DFT results

crystal, space group, method, remark, result
AsGa₄P₃, P3m1, DFT (LDA), -, cell volume per atom 20.3 Å³ per atom
Ag₂AlGaSe₆Zn₂, P1, hybrid DFT (HSE06), without LO-TO splitting, highest Γ-point phonon frequency 382 cm-1